DFT results

| compound | case | theory | remark | result |
|---|---|---|---|---|
| α-cristobalite SiO2(101) slab with single (Q3) silanols at a coverage of 4.9 nm⁻² | surface O atom (bonded to Si, and to Hf of the adsorbate; 0.3 Å below the adsorbate-free surface's top heavy atom) beside the adsorbed product of the step O-Hf(C5H5)(NMe2)2* + HCOOH → O-Hf(C5H5)(NMe2)(O2CH)* + HNMe2 (earlier: HfCp(NMe2)3 binds at O-H and loses NMe2 as HNMe2), coverage 0.61 per nm² | r²SCAN on r²SCAN+rVV10 geometries | the product may have lower forms | ground-state partial charge on O from Bader analysis -1.48 e; QTAIM charge of O in the presence of the core hole, including the hole's charge -0.84 e |
| amorphous mixed oxide of indium, gallium and zinc in the atomic proportions 1:1:2 | O atom (bonded to 1 In and 3 Zn; 2.85 Å from the defect) at an O vacancy holding one H (charge -1; as H on metal; the missing O was bonded to 2 Ga and 1 Zn; nearest metals Ga at 1.6 Å, Zn at 2.0 Å, In at 3.0 Å, Zn at 3.2 Å and Zn at 3.4 Å) | LAK on r²SCAN geometries | such values missed their lab check; a learned potential made the glass; it may ionize in a larger cell; metals trap two of the electrons, and in HSE06 such forms are almost never as stable as charge +1; includes a lasting rearrangement of the glass | ¹⁷O quadrupole coupling C_Q (eQV_zz/h) -2.29 MHz |